MoCo₃Si₅ in I4̄m2, no. 119
functional: AM05
density of states within about 0.2 eV of the Fermi energy: 0.314 states/eV per atom

Fe2Si in P-3m1
functional: PBEsol+SOC
net spin moment: 0.66 μB/atom

Al₆Si₅ in R3̄c, no. 167
functional: HSE12
calculated electronic band gap: 1.16 eV

Na₂BiSbO₄ in C2, no. 5
functional: hybrid DFT (HSE06)
calculated minimum direct energy gap: 2.027 eV
hole conductivity effective mass (directional harmonic mean): 1.129 m₀

Ag₂CoSnS₄ in I4̄, no. 82, +1% equibiaxial strain in (001)
functional: DFT (LDA)
net spin moment: 0.00 μB/atom

Ge₂Te in Cmcm, no. 63
functional: rVV10
ΔHf: 0.00 eV atom⁻¹

ordered Mg₀.₄Cd₀.₄Zn₀.₂S in P1, no. 1, ordered, space group P1, 50% unlike pairs
functional: DFT-PBEsol
ΔHf: -0.97 eV atom⁻¹

Sc₄In₃Te in Cmmm, no. 65
functional: DFT-PBEsol
volume per atom: 24.1 Å^3/atom

AgBi2Sb in Pmmm
functional: DFT-PBEsol
mass density: 9.569 g cm⁻³
⟨dNN⟩: 3.032 Å
c lattice constant: 6.064 Å
mean bond length between the Bi site and its 6 nearest neighbours: 3.040 Å

ScTiHfN in P3̄m1, no. 164
functional: SCAN+rVV10
calculated electronic band gap: 0.00 eV

LaLu₅IrS₂ in Amm2, no. 38
functional: DFT (r2SCAN)
calculated electronic band gap: 0.00 eV

Co₂PtNi in P4/mmm, no. 123
functional: DFT-PBEsol
ΔHf: -0.06 eV atom⁻¹